| Crystal | Symmetry | System | Theory | Remark | Result |
|---|---|---|---|---|---|
| zircon-type HfSiO₄ | - | Y_Hf–Hᵢ center | r²SCAN | - | transition level (0/-2) above Ev 4.23 eV |
| weberite Ca₂Sb₂O₇ | - | V_O, site 8h at 0 0.09 0.27 | DD-RSH-CAM | further charges may be stable | transition level (+2/0) above Ev 3.60 eV; transition level (+2/0) below Ec 1.84 eV |
| monoclinic ZrO₂ | P2₁/c | Ga_Zr–Ta_Zr center | PBE0 | some electrons of Ga_Zr–Ta_Zr(-3) may be the host's own | transition level (-1/-3) above Ev 5.57 eV |
| LiCl·H₂O | Cmcm | Clᵢ | r2SCAN with HSE06 band edges | - | donor level (+1/0) above Ev 2.15 eV; donor level (+1/0) below Ec 4.79 eV; acceptor level (0/-1) above Ev 3.02 eV; acceptor level (0/-1) below Ec 3.92 eV |
| PNF2 | Cmc21 | N on F's site | HSE06 | - | donor level (+1/0) above Ev 2.03 eV; donor level (+1/0) below Ec 5.63 eV; acceptor level (0/-1) above Ev 3.74 eV; acceptor level (0/-1) below Ec 3.92 eV; double acceptor level (-1/-2) above Ev 4.52 eV; double acceptor level (-1/-2) below Ec 3.14 eV |
| GaInZn₃O₆ | R3m | F_O, site 3a at 0 0 0.57 | HSE06 | - | donor level (+1/0) above Ev 2.77 eV; donor level (+1/0) below Ec 0.03 eV |
| Mg₂GeO₄ | Imma | Geᵢ | HSE06 | further charges may be stable | transition level (+4/+2) above Ev 3.40 eV; transition level (+4/+2) below Ec 1.53 eV; transition level (+2/0) above Ev 4.12 eV; transition level (+2/0) below Ec 0.81 eV |
| AgBaSb | P6₃/mmc | Sn_Sb | r2SCAN+rVV10 with HSE06 band edges | - | acceptor level (0/-1) above Ev 0.01 eV; acceptor level (0/-1) below Ec 0.50 eV |